## fluorinated beta-Ga2O3(010), 11.6 F/nm², top Ga atom (originally bonded to 3 F and 2 O) carrying 3 acnac (the surface has 3 F fewer; acnac = 4-iminopent-2-en-2-olate), cell area 1.37 nm²
r²SCAN+rVV10 results
remark: a state may be metastable; the surface is metastable, as it has a lower form
Bader charge of the Ga atom: 1.95 e
total Bader charge of the ligands: -1.52 e
outward displacement of the Ga atom: 1.52 Å
length of the Ga atom's shortest bond to the surface: 1.91 Å
number of the Ga atom's remaining bonds to the surface: 1

## 3C-SiC (F-43m), Mn on Si's site, 3C polytype, charge 0, spin 3/2, about Cs symmetry, nucleus: Si with 4 C at 1.87 to 1.89 Å, 3.12 Å from the atom with the most spin, mean of 2 alike
DD-PBE0 on HSE06 geometries results
remark: the isotropic part lacks core polarization
isotropic ²⁹Si hyperfine coupling a: -14.2 MHz
axial ²⁹Si hyperfine coupling b (A∥ = a + 2b): -1.02 MHz

## elemental ruthenium (P63/mmc, #194), ordered alloy with As on 1 of 16 Ru sites, charge-neutral Ru15As cell with P-6m2 symmetry
RPBE results
mean lattice constant a (of the host's cell): 2.741 Å
mean lattice constant c (of the host's cell): 4.320 Å

## the gas-phase dissociative ionization e⁻ + Co(NH2)(iPr-amd) → Co(iPr-amd)⁺ + NH2 + 2 e⁻, iPr-amd: N,N'-diisopropylacetamidinato
B2GP-PLYP-D3(BJ)//ωB97X-D3(BJ) results
remark: not checked against measurements
thermochemical threshold energy at 0 K: 9.46 eV

## gas-phase protolysis SiCl(CH3)3 + CH3C(O)OH → Si(CH3)3(OC(CH3)(O)) + HCl
transition-state theory with Eckart tunneling on PW6B95-D3(BJ)//ωB97X-D3(BJ) results
remark: the same calculation in ωB97M-V missed its lab check on rates
log10 of the rate constant in cm³ molecule⁻¹ s⁻¹ (100 °C, high-pressure limit): -28.2
log10 of the rate constant in cm³ molecule⁻¹ s⁻¹ (200 °C, high-pressure limit): -25.5
log10 of the rate constant in cm³ molecule⁻¹ s⁻¹ (300 °C, high-pressure limit): -23.7
log10 of the rate constant in cm³ molecule⁻¹ s⁻¹ (400 °C, high-pressure limit): -22.5

## bare Ir(111), band of the C-H stretch of CH bonded to two C and Ru (the lower in wavenumber of 2 such; one mode per cell) at the reacting site after the step Ru(EtCp)2 → C14H17Ru* + H* (Ru(EtCp)2 dissociates at a C-H bond of an ethyl's CH3), 1.0 nm² cell
DFT (PBEsol) results
remark: not checked against measurements; the product may have lower forms
infrared intensity (per cell, field normal to the surface): 0.3 km/mol

## abstraction reaction AlCl3 + GeH3 → AlCl2 + GeH3Cl in the gas phase
transition-state theory with Eckart tunneling on ωB97M-V//ωB97X-D3(BJ) results
log10 of the rate constant in cm³ molecule⁻¹ s⁻¹ (100 °C, high-pressure limit): -24.8
log10 of the rate constant in cm³ molecule⁻¹ s⁻¹ (200 °C, high-pressure limit): -22.2
log10 of the rate constant in cm³ molecule⁻¹ s⁻¹ (300 °C, high-pressure limit): -20.5
log10 of the rate constant in cm³ molecule⁻¹ s⁻¹ (400 °C, high-pressure limit): -19.2

## Si(110) whose top-layer Si atoms each carry one H, etch step (*Si)(*SiH)2SiBr + Br(g) → (*SiH)2SiBr2 + *Si• (Br• breaking the Si-Si back bond), cell area 1.25 nm²
r²SCAN+rVV10 results
remark: the etchant has already bound at the start; the saddle may be that of another motion
Si-Br distance at the transition state (a bond that the reaction forms): 2.63 Å
Si-Si distance at the transition state (a bond that the reaction breaks): 2.55 Å
lower bound on the transition state's imaginary frequency: 86 cm-1

## clean (100) facet of the cubic polymorph of TaN (distorted structure), surface Ta atom (bonded to 5 N, and to C of the adsorbate; 2.6 Å below the adsorbate-free surface's top heavy atom) beside reacted CF (split into C (on N and Ta) and F (on Ta)), adsorbate coverage of 0.65 per nm²
PBEsol ΔSCF on r²SCAN+rVV10 geometries results
remark: its lab check passed, but had no case like this; the thin slab distorts; the surface is metastable, as it has a lower form; the slab is probably too thin, so it may be 0.4 eV off; its calibration, in a metal, may not carry over; other products may be lower
core-level Ta 4f7/2 binding energy (from the Fermi level, calibrated to one measured line): 23.26 eV

## ordered Hf0.5Zr0.5O2 (Pc, #7), defect pair of Si on the Hf site and Si on the Hf site, polar orthorhombic phase, Hf and Zr in alternate (001) planes, charge -1, spin 1/2, about C1 symmetry, nucleus: Hf with 7 O at 2.01 to 2.27 Å, 3.42 Å from the atom with the most spin
HSE06 hybrid DFT results
remark: hardly checked against measurements for such a metal; this charge is never the stable one; the isotropic part lacks core polarization
principal ¹⁷⁷Hf hyperfine value (smallest in size): -5.16 MHz
principal ¹⁷⁷Hf hyperfine value (middle in size): -11.2 MHz
principal ¹⁷⁷Hf hyperfine value (largest in size): -12.4 MHz

## a-InGaZnO (In:Ga:Zn = 1:3:6), Ga atom (with a share of the trapped electrons; neighbours O at 1.86, 1.91 and 1.93 Å; nearest metal Ga at 2.43 Å; 2.82 Å from the defect) at an O vacancy holding one H (charge -1; as H on metal; the missing O was bonded to 1 Ga and 3 Zn; nearest metals Zn at 1.9 Å, Zn at 2.0 Å, Ga at 2.1 Å, Zn at 2.7 Å and Ga at 2.8 Å)
r2SCAN meta-GGA results
remark: such values missed their lab check; a learned potential made the glass; metals trap two of the electrons, and in HSE06 such forms are almost never as stable as charge +1
quadrupole coupling C_Q of ⁷¹Ga: 22.3 MHz
field-gradient asymmetry η: 0.11

## chlorine-doped GaAs (F-43m) with a dopant concentration of 6.9×10²⁰ atoms/cm³ (3.12% of the arsenic replaced), ordered neutral dopants, lattice constants fixed at pristine r2SCAN values, dopant site symmetry mm2, SOC neglected
r2SCAN meta-GGA results
remark: not checked against measurements; one dopant per cell can't show mixed charge states
number of free carriers per dopant in the host's bands: 0.00

## elementary step C2H2* → CHC* + H* on the Si-terminated (210) surface of HfSi (cell with b < c < a)
rev-vdW-DF2 results
remark: the barrier may be too low, as DFT didn't follow the whole path
C-H distance in the transition state (breaking bond): 2.06 Å
magnitude of the transition state's imaginary frequency (rigid slab): 453 cm-1
net Bader charge on the adsorbate in the transition state: -1.77 e
zero-point correction to the forward barrier: -0.20 eV

## amorphous InGaZnO4 slab bearing 6.9 OH per square nanometer of surface, those unreacted O-H bonds that were held in place (6 per cell) around the step O-H* + SiMe3(NMe2) → O-SiMe3* + HNMe2, simulation cell of 1.2 nm²
finite-field PBEsol results
remark: not checked against measurements; one small patch, and a learned potential made the glass; the product may have lower forms; each bond is taken as a local mode
summed infrared intensity of their stretches (after the step, field normal to the surface): 91 km/mol

## monoclinic hafnium(IV) oxide, defect pair of In on the Hf site and Si on the Hf site, charge 0, spin 1/2, about C1 symmetry, nucleus: O with 1 O at 2.10 Å and 3 Hf at 2.10 to 2.16 Å, 2.1 Å from the atom with the most spin
r²SCAN on HSE06 geometries results
remark: a lower, rearranged state exists
quadrupole coupling eQVzz/h of ¹⁷O: -5.86 MHz
net spin on the atom (in its Voronoi cell): 0.448 electrons

## gallium zinc oxide (amorphous, 1 Ga per 5 Zn), O atom (bonded to 4 Zn; 3.28 Å from the defect) at interstitial H (charge -1; as a hydroxyl; nearest metals Zn at 2.2 Å, Zn at 2.4 Å, Zn at 2.4 Å, Zn at 2.4 Å and Zn at 2.8 Å)
HSE06 on r²SCAN geometries results
remark: such values missed their lab check; a learned potential made the glass; it may ionize in a larger cell; metals trap two of the electrons, and in HSE06 such forms are almost never as stable as charge +1; includes a lasting rearrangement of the glass
quadrupole coupling C_Q of ¹⁷O: -2.39 MHz

## gaseous Mo(OAc)2, name: bis(acetato)molybdenum
G0W0@ωB97X-D3(BJ)//ωB97X-D3(BJ) results
remark: not checked against measurements
binding energy of occupied level 1 (counted from the highest, with levels of like energy grouped): 8.2 eV
binding energy of occupied level 2 (counted from the highest, with levels of like energy grouped): 8.3 eV
binding energy of occupied level 3 (counted from the highest, with levels of like energy grouped): 8.7 eV
binding energy of occupied level 4 (counted from the highest, with levels of like energy grouped): 11.0 eV
binding energy of occupied level 5 (counted from the highest, with levels of like energy grouped): 11.4 eV
binding energy of occupied level 6 (counted from the highest, with levels of like energy grouped): 11.8 eV

## wurtzite aluminium nitride, defect pair of Mg on the Al site and Ti on the Al site, charge -1, spin 1/2, about Cs symmetry, nucleus: Mg with 4 N at 2.01 to 2.07 Å, part of the defect, 3.0 Å from the atom with the most spin
DD-PBE0 on HSE06 geometries results
quadrupole coupling eQVzz/h of ²⁵Mg: 6.00 MHz
net spin on the atom (in its Voronoi cell): 0.003 electrons

## the reaction Al(C2H5)2(EtCp)* → Al(C2H5)(EtCp)* + C2H5* on Al/Ru-terminated RuAl(110)
rev-vdW-DF2 results
remark: this method missed its lab check
energy of the transition state relative to the gas-phase reactant: -3.20 eV

## indium gallium oxide (amorphous, 1 In per 5 Ga), Ga atom (bonded to 4 O and 1 H; to 4 O without the defect; 1.77 Å from the defect) at an O vacancy with two H 4.2 and 7.2 Å away (charge +2; as one H on metal and a hydroxyl; the missing O was bonded to 3 Ga; the metals nearest to the vacant site are Ga at 1.9 Å, Ga at 2.2 Å, Ga at 2.3 Å, Ga at 3.0 Å and Ga at 3.0 Å)
r2SCAN meta-GGA results
remark: such values missed their lab check; a learned potential made the glass
quadrupole coupling C_Q of ⁷¹Ga: -8.8 MHz
field-gradient asymmetry η: 0.36

## trigonal ditantalum carbide (P-3m1, #164), interstitial Cl diffusion, at the rate-limiting saddle point for three-dimensional migration, Cl adjacent to 6 Ta and 1 C, host C shifted off the lattice sites, while at equilibrium Cl replaces one C and pushes it out
r2SCAN meta-GGA results
Bader charge of Cl: -1.31 e
Bader volume of Cl: 14.2 Å³

## clean Rh(111), surface Rh atom (bonded to 9 Rh, and to Cl of the adsorbate; level with the adsorbate-free surface's top heavy atom; one of 4 alike) beside intact adsorbed WCl5, adsorbate coverage of 1.01 per nm²
r²SCAN ΔSCF on r²SCAN+rVV10 geometries results
remark: its lab check passed, but had no case like this; includes a rearrangement of the slab; may be in another magnetic state; at best metastable, as a reacted form is lower
core-level Rh 3d5/2 binding energy (from the Fermi level, calibrated to one measured line): 306.64 eV
core-level Rh 3d5/2 binding-energy shift (relative to the substrate's own line): -0.58 eV
initial-state part of the Rh 3d5/2 shift (relative to the substrate's own line): -0.45 eV
final-state (screening) part of the Rh 3d5/2 shift (relative to the substrate's own line): -0.13 eV

## theta-aluminum(III) oxide, defect pair of Si on the Al site and Si on the Al site, lowest-energy configuration for each charge state
DD-r²SCAN results
remark: the pair may not be bound; not checked against measurements
lowest principal value of the elastic dipole (positive if it expands the crystal) (charge +2, Fermi level at the valence band top): -9.5 eV
middle principal value of the elastic dipole (positive if it expands the crystal) (charge +2, Fermi level at the valence band top): -3.8 eV
highest principal value of the elastic dipole (positive if it expands the crystal) (charge +2, Fermi level at the valence band top): -0.8 eV

## tetragonal silicon(IV) oxide (P41212, #92), cleavage on the (001) plane, α-cristobalite structure, cut between atomic planes 0.79 Å apart, with O outermost on both sides
r2SCAN meta-GGA results
remark: not checked against measurements
rigid work of separation (both faces together, unrelaxed): 6.08 J/m²
peak traction (in rigid separation): 49.2 GPa
opening at the peak traction: 0.45 Å
rigid work of separation per broken bond: 4.69 eV